{"compound": "Hf5Sn3O", "space_group": "P63/mcm", "method": "r2SCAN", "density of states at the Fermi level [per eV per atom]": 0.47}
{"compound": "orthorhombic Y-Sn compound Y2Sn", "space_group": "Pnma", "method": "r2SCAN", "density of states at the Fermi level [per eV per atom]": 0.48}
{"compound": "tetragonal barium lanthanum copper sulfide (BaLa2CuS5)", "space_group": "I4/mcm", "method": "r2SCAN", "density of states at the Fermi level [per eV per atom]": 0.57}
{"compound": "orthorhombic Ca-Rh-Ga compound Ca2Rh5Ga4", "space_group": "Fmmm", "method": "r2SCAN", "density of states at the Fermi level [per eV per atom]": 0.55}
{"compound": "tetragonal Li-La-Bi compound LiLaBi2", "space_group": "P4/nmm", "method": "r2SCAN+rVV10", "density of states at the Fermi level [per eV per atom]": 0.32}
{"compound": "orthorhombic Ti4Sb2N", "space_group": "Pbam", "method": "r2SCAN", "density of states at the Fermi level [per eV per atom]": 0.63}
{"compound": "hexagonal Sn3PtPdRhLa3", "space_group": "P-6", "method": "r2SCAN", "density of states at the Fermi level [per eV per atom]": 0.31}
{"compound": "tetragonal Zn2Ir2Co2ZrHf", "space_group": "P-4m2", "method": "r2SCAN", "density of states at the Fermi level [per eV per atom]": 0.34}
{"compound": "monoclinic PtY4TeS2", "space_group": "P2/m", "method": "r2SCAN", "density of states at the Fermi level [per eV per atom]": 0.61}
{"compound": "tetragonal Y-Pd-Cu compound YPd4Cu3", "space_group": "P4/mmm", "method": "r2SCAN", "density of states at the Fermi level [per eV per atom]": 0.31}
{"compound": "orthorhombic V-W-Cr compound V4WCr3", "space_group": "Pmmm", "method": "r2SCAN", "density of states at the Fermi level [per eV per atom]": 0.89}
{"compound": "hexagonal Ba-Rh-Ga compound Ba2RhGa3", "space_group": "P6_3/mmc", "method": "r2SCAN", "density of states at the Fermi level [per eV per atom]": 0.61}
{"compound": "monoclinic BiAgGeTe3", "space_group": "P2_1/m", "method": "r2SCAN+rVV10", "density of states at the Fermi level [per eV per atom]": 0.055}
{"compound": "tetragonal Ti-Nb-Rh compound Ti5NbRh2", "space_group": "I4/mmm", "method": "r2SCAN", "density of states at the Fermi level [per eV per atom]": 0.76}
{"compound": "rhombohedral La-Mg-Au-In compound LaMg2Au4In", "space_group": "R-3m", "method": "r2SCAN", "density of states at the Fermi level [per eV per atom]": 0.44}
{"compound": "orthorhombic La-Y-Co compound LaY2Co", "space_group": "Cmcm", "method": "r2SCAN", "density of states at the Fermi level [per eV per atom]": 1.02}
{"compound": "Y6AuS5", "space_group": "C2/m", "method": "r2SCAN", "density of states at the Fermi level [per eV per atom]": 0.36}
{"compound": "AuAsTeO6", "space_group": "P-31c", "method": "r2SCAN", "density of states at the Fermi level [per eV per atom]": 0.076}
{"compound": "orthorhombic Cu-Au compound Cu4Au3", "space_group": "Immm", "method": "r2SCAN", "density of states at the Fermi level [per eV per atom]": 0.28}
{"compound": "V3Mo3Fe", "space_group": "P21/m", "method": "r2SCAN", "density of states at the Fermi level [per eV per atom]": 0.82}
{"compound": "HfZr3", "space_group": "Pmm2", "method": "r2SCAN", "density of states at the Fermi level [per eV per atom]": 0.71}
{"compound": "HgCd2", "space_group": "I4/mmm", "method": "r2SCAN", "density of states at the Fermi level [per eV per atom]": 0.28}
{"compound": "tetragonal strontium americium titanium oxide (SrAm2Ti2O7)", "space_group": "I4/mmm", "method": "r2SCAN+U", "density of states at the Fermi level [per eV per atom]": 0.14}
{"compound": "rhombohedral Ba-Pt-In compound Ba3Pt8In", "space_group": "R3m", "method": "r2SCAN", "density of states at the Fermi level [per eV per atom]": 0.28}
{"compound": "Ca3Pd3Al8", "space_group": "C2/m", "method": "r2SCAN", "density of states at the Fermi level [per eV per atom]": 0.25}
{"compound": "Ni6Cu5Si", "space_group": "Cmmm", "method": "r2SCAN", "density of states at the Fermi level [per eV per atom]": 0.29}
{"compound": "orthorhombic Y-Zn-Ga compound YZnGa", "space_group": "Immm", "method": "r2SCAN", "density of states at the Fermi level [per eV per atom]": 0.57}
{"compound": "tetragonal Hf-Ir-Pd compound Hf4IrPd", "space_group": "P4/mcc", "method": "r2SCAN", "density of states at the Fermi level [per eV per atom]": 0.95}
{"compound": "monoclinic rhodium iridium telluride (RhIrTe4)", "space_group": "P2/m", "method": "r2SCAN+rVV10", "density of states at the Fermi level [per eV per atom]": 0.55}
{"compound": "monoclinic barium platinum phosphide (Ba3PtP)", "space_group": "P2_1/c", "method": "r2SCAN+rVV10", "density of states at the Fermi level [per eV per atom]": 0.41}
{"compound": "tetragonal Sc-Rh-In compound Sc3Rh2In", "space_group": "P4/mmm", "method": "r2SCAN", "density of states at the Fermi level [per eV per atom]": 0.44}
{"compound": "cubic Pt-Ga-Sn compound PtGaSn", "space_group": "F-43m", "method": "r2SCAN", "density of states at the Fermi level [per eV per atom]": 0.30}